Calculated properties

At the EAM (force field) level, MgAg$_{2}$ [Fd$\bar{3}$m, no. 227] shows a minimum optical phonon frequency ω$_{min}$ at the Γ point (imaginary modes negative) of 25.33 cm⁻¹.

At the PW91 level, ordered Cs$_{0.25}$K$_{0.75}$ [Fm$\bar{3}$m, no. 225] shows a minimum optical phonon frequency ω$_{min}$ at the Γ point (imaginary modes negative) of 45.52 cm⁻¹.

According to GGA-PBEsol, Pb$_{2}$HfTiO$_{6}$ [Pmm2, no. 25] has a minimum optical phonon frequency ω$_{min}$ at the Γ point (imaginary modes negative) of -35.26 cm⁻¹.

At the MEAM (force field) level, CoFeNi$_{6}$ [Cmmm, no. 65] shows a minimum optical phonon frequency ω$_{min}$ at the Γ point (imaginary modes negative) of 144.8 cm⁻¹.

At the PET-MAD-S 1.6 (machine-learned potential) level, HgSnBi$_{2}$ [R3m, no. 160] shows a minimum optical phonon frequency ω$_{min}$ at the Γ point (imaginary modes negative) of 21.11 cm⁻¹.

At the PET-OMat-S (machine-learned potential) level, CuAu-I-type GaSb$_{0.5}$As$_{0.5}$ ((001)-plane biaxial strain: +0.5%) shows a minimum optical phonon frequency ω$_{min}$ at the Γ point (imaginary modes negative) of 64.06 cm⁻¹.

According to PET-OMat-S (machine-learned potential), PdPtGeSi [Pmn2$_{1}$, no. 31] has a minimum optical phonon frequency ω$_{min}$ at the Γ point (imaginary modes negative) of 53.71 cm⁻¹.

At the GGA-PBEsol level, W$_{2}$MoSi$_{6}$ [C222, no. 21] (at a pressure of 5 GPa) shows a minimum optical phonon frequency ω$_{min}$ at the Γ point (imaginary modes negative) of 159.3 cm⁻¹.

At the GGA-PBE level, CaF$_{2}$ [P4$_{2}$/mnm, no. 136] shows a minimum optical phonon frequency ω$_{min}$ at the Γ point (imaginary modes negative) of 58.59 cm⁻¹, an orientationally averaged electronic relative permittivity ε$_{r}$,∞ of 2.075, a zero-frequency electronic refractive index (directional average) of 1.441 and an optical anisotropy Δn (n$_{e}$ − n$_{o}$) of 0.035. Experiment gives CaF2 (Fm-3m) a size of the birefringence of 0.0025 (evaporated film, from columnar microstructure, optic axis normal to film). Experiment gives CaF2 (fluorite, Fm-3m) an electronic permittivity of 2.06 (at optical frequencies) and a refractive index of 1.434 (visible light).

According to Stillinger-Weber (force field), Hg$_{2}$Zn$_{3}$S$_{4}$Se [R3m, no. 160] has a minimum optical phonon frequency ω$_{min}$ at the Γ point (imaginary modes negative) of 36.70 cm⁻¹.

At the GGA-PBE level, a sheet of Sb2Te3 (-0.5% biaxial strain in its plane) shows a minimum optical phonon frequency ω$_{min}$ at the Γ point (imaginary modes negative) of 44.72 cm⁻¹.

According to rev-vdW-DF2, C [R-3m] has a minimum optical phonon frequency ω$_{min}$ at the Γ point (imaginary modes negative) of 18.10 cm⁻¹.

At the SevenNet-l3i5 (machine-learned potential) level, PtPd2CoSi4 [Pm] shows a minimum optical phonon frequency ω$_{min}$ at the Γ point (imaginary modes negative) of 53.23 cm⁻¹.

At the MACE-MPA-0+D3(BJ) (machine-learned potential) level, Ba3ZrHf2O9 [Cmmm] shows a minimum optical phonon frequency ω$_{min}$ at the Γ point (imaginary modes negative) of 80.47 cm⁻¹.

At the rVV10 level, NbSTe [P-6m2] shows a minimum optical phonon frequency ω$_{min}$ at the Γ point (imaginary modes negative) of 20.48 cm⁻¹.

At the MACE-MPA-0+D3(BJ) (machine-learned potential) level, YAgOSe [I41md] shows a minimum optical phonon frequency ω$_{min}$ at the Γ point (imaginary modes negative) of -199.7 cm⁻¹.

At the MACE-MPA-0 (machine-learned potential) level, W2IrNi [Pmm2] shows a minimum optical phonon frequency ω$_{min}$ at the Γ point (imaginary modes negative) of 69.38 cm⁻¹.

According to SevenNet-l3i5 (machine-learned potential), ZrGeO$_{4}$ [P4/mmm, no. 123] has a minimum optical phonon frequency ω$_{min}$ at the Γ point (imaginary modes negative) of -325.6 cm⁻¹.

According to r2SCAN meta-GGA, Pb$_{3}$ZrSn$_{2}$O$_{9}$ [Pmm2, no. 25] has a minimum optical phonon frequency ω$_{min}$ at the Γ point (imaginary modes negative) of -71.40 cm⁻¹, an orientationally averaged electronic relative permittivity ε$_{r}$,∞ of 5.442 and a zero-frequency electronic refractive index (directional average) of 2.333.

At the GGA-PBE level, hexagonal WSi$_{2}$ ((0001)-plane biaxial strain: -1.5%) shows a minimum optical phonon frequency ω$_{min}$ at the Γ point (imaginary modes negative) of 152.9 cm⁻¹.

According to GGA-PBE, CuAu-ordered Al$_{0.5}$Ga$_{0.5}$As [P$\bar{4}$m2, no. 115] ((110)-plane biaxial strain: -3%) has a minimum optical phonon frequency ω$_{min}$ at the Γ point (imaginary modes negative) of 80.01 cm⁻¹.

According to PET-OMAD-S (machine-learned potential), Mg2GaVP4 [I-4] (-1% biaxial strain in the (100) plane) has a minimum optical phonon frequency ω$_{min}$ at the Γ point (imaginary modes negative) of 81.86 cm⁻¹.

According to PET-OMat-S (machine-learned potential), IrCo$_{2}$Ni [P$\bar{6}$m2, no. 187] has a minimum optical phonon frequency ω$_{min}$ at the Γ point (imaginary modes negative) of 100.2 cm⁻¹.

According to BLYP, L10 PdPt has a minimum optical phonon frequency ω$_{min}$ at the Γ point (imaginary modes negative) of 118.7 cm⁻¹.

According to GGA-PBE, CaBe3O4 [P-62c] has a minimum optical phonon frequency ω$_{min}$ at the Γ point (imaginary modes negative) of -140.5 cm⁻¹, an orientationally averaged electronic relative permittivity ε$_{r}$,∞ of 3.149, a zero-frequency electronic refractive index (directional average) of 1.775 and an optical anisotropy Δn (n$_{e}$ − n$_{o}$) of 0.014.

According to PET-OMat-S (machine-learned potential), YCd$_{2}$Si$_{2}$ [P$\bar{3}$m1, no. 164] has a minimum optical phonon frequency ω$_{min}$ at the Γ point (imaginary modes negative) of 74.48 cm⁻¹.

At the GGA-PBEsol level, NaCdHBr$_{2}$ [Pmmm, no. 47] shows a minimum optical phonon frequency ω$_{min}$ at the Γ point (imaginary modes negative) of 49.95 cm⁻¹.

According to GGA-PBEsol, HfZrSi$_{2}$O$_{8}$ [Cm, no. 8] has a minimum optical phonon frequency ω$_{min}$ at the Γ point (imaginary modes negative) of 114.2 cm⁻¹, an orientationally averaged electronic relative permittivity ε$_{r}$,∞ of 3.846 and a zero-frequency electronic refractive index (directional average) of 1.961.

According to MACE-MPA-0 (machine-learned potential), Cu2Mn2AsSb [P4mm] (remark: not the ground state) has a minimum optical phonon frequency ω$_{min}$ at the Γ point (imaginary modes negative) of 38.00 cm⁻¹.

At the SevenNet-l3i5 (machine-learned potential) level, ThB$_{12}$ [Fm$\bar{3}$m, no. 225] (at a pressure of 10 GPa) shows a minimum optical phonon frequency ω$_{min}$ at the Γ point (imaginary modes negative) of 162.1 cm⁻¹.

According to SevenNet-l3i5 (machine-learned potential), an isolated sheet of GeS$_{2}$ has a minimum optical phonon frequency ω$_{min}$ at the Γ point (imaginary modes negative) of 116.8 cm⁻¹.

According to GGA-PBEsol, Zr$_{2}$WVO$_{8}$ [Cmmm, no. 65] has a minimum optical phonon frequency ω$_{min}$ at the Γ point (imaginary modes negative) of 64.06 cm⁻¹.